First-principles data

Crystal	System	Theory	Remark	Result
a-In-Zn-O (cation ratio In:Zn = 5:1)	In atom (bonded to 5 O at 2.06 to 2.21 Å) (the lower in coupling of 2 such), quenched sample no. 6, free of defects	HSE06 on r2SCAN geometries	such values missed their lab check, which had only other elements; a learned potential made the glass	quadrupole coupling C_Q of ¹¹⁵In -221 MHz
a-In-Zn-O (cation ratio In:Zn = 2:1)	In atom (bonded to 5 O; to 6 O without the defect; 2.36 Å from the defect) at an O vacancy with one H 3.1 Å away (charge -1; as H on metal; the missing O was bonded to 3 In; the metals nearest to the vacant site are In at 1.5 Å, In at 2.1 Å, In at 2.4 Å, Zn at 2.4 Å and In at 3.6 Å)	r2SCAN	such values missed their lab check, which had only other elements; a learned potential made the glass; it may ionize in a larger cell; metals trap two of the electrons, and in HSE06 such forms are almost never as stable as charge +1; includes a lasting rearrangement of the glass	quadrupole coupling C_Q of ¹¹⁵In -373 MHz; field-gradient asymmetry η 0.33
a-In-Ga-O (cation ratio In:Ga = 2:1)	In atom (bonded to 6 O at 2.10 to 2.24 Å), quenched sample no. 3, free of defects	HSE06 on r2SCAN geometries	such values missed their lab check, which had only other elements; a learned potential made the glass	quadrupole coupling C_Q of ¹¹⁵In 125 MHz
a-In-Ga-O (cation ratio In:Ga = 3:1)	In atom (neighbours O at 2.07, 2.15, 2.19, 2.29 and 2.32 Å; H at 1.86 Å; nearest metal In at 3.13 Å; 1.86 Å from the defect) at an O vacancy with one H 3.2 Å away (charge -1; as H on metal; the missing O was bonded to 4 In; the metals nearest to the vacant site are In at 1.8 Å, In at 1.8 Å, In at 2.4 Å, In at 3.8 Å and In at 3.8 Å)	HSE06 on r2SCAN geometries	such values missed their lab check, which had only other elements; a learned potential made the glass; metals trap two of the electrons, and in HSE06 such forms are almost never as stable as charge +1	quadrupole coupling C_Q of ¹¹⁵In -215 MHz; field-gradient asymmetry η 0.51
glassy In2O3	In atom (bonded to 6 O; 3.31 Å from the defect) at interstitial H (charge -1; as a hydroxyl; nearest metals In at 2.5 Å, In at 2.6 Å, In at 2.8 Å, In at 2.9 Å and In at 3.3 Å)	LAK on r2SCAN geometries	such values missed their lab check, which had only other elements; a learned potential made the glass; it may ionize in a larger cell; metals trap two of the electrons, and in HSE06 such forms are almost never as stable as charge +1; the sign means little, as η is near 1	quadrupole coupling C_Q of ¹¹⁵In 204 MHz